boron–aluminum neutral-atom pair in isolation, zero of energy at infinitely separated atoms, lowest electronic state obtained
functional: scalar-relativistic MP2
remark: not checked against measurements
interaction potential at an internuclear distance of 0.7 Å: 75.75 eV
interaction potential at an internuclear distance of 0.8 Å: 49.87 eV
interaction potential at an internuclear distance of 0.9 Å: 34.44 eV
interaction potential at an internuclear distance of 1 Å: 24.30 eV
interaction potential at an internuclear distance of 1.1 Å: 16.87 eV
interaction potential at an internuclear distance of 1.2 Å: 11.37 eV